DFT results

Compound; Space group; System; Functional; Result
RbKAuBi; Ama2; -; SevenNet-0 (machine-learned potential); formation energy -0.4 eV/atom
Hf2CS MAX phase; P63/mmc; -; SOGGA; density of states within about 0.2 eV of the Fermi level 0.174 states/eV per atom
Si4GeSn3; Cmm2, orthorhombic; +4.5% (001) biaxial strain; PET-MAD-S 1.6 (machine-learned potential); volume 27 Å³/atom
Ga7Sc4Si; Cm, monoclinic; -; r²SCAN; "density 5.325 g/cm³; mean distance to the nearest neighbour 2.744 Å; lattice constant a 8.247 Å; lattice constant b 7.554 Å; lattice constant c 7.269 Å; β of the conventional cell 106.6 °"
CdPb4S3Se2; I4mm, tetragonal; -; r²SCAN+SOC; formation energy -0.6 eV/atom
AlAg8; I4/mmm, tetragonal; +3% (110) biaxial strain; r²SCAN; lowest optical phonon at the zone centre (negative if imaginary) 68.49 cm⁻¹
Cu2LaCaAs2; P-3m1, trigonal; -; r²SCAN+rVV10; volume 20 Å³/atom
TaVCSe2; P3m1, trigonal; +1.5% (11-20) biaxial strain; LDA; volume 16 Å³/atom
Cu3CaB2; P6/mmm, hexagonal; -; PBEsol; volume 12 Å³/atom
La2Br4ICl; Amm2, orthorhombic; +3.6% shear, axes [010] and [100]; r²SCAN; static dielectric constant 9
Zr2Te3SeCl4; Cm, monoclinic; -; r²SCAN; calculated smallest direct gap 1.029 eV
ZrBaP2O8; P-3m1, trigonal; -; PBEsol; "lowest optical phonon at the zone centre (negative if imaginary) -45.41 cm⁻¹; mean electronic relative permittivity 3.161; long-wavelength refractive index (mean over directions) 1.778; birefringence (extraordinary less ordinary index) -0.008"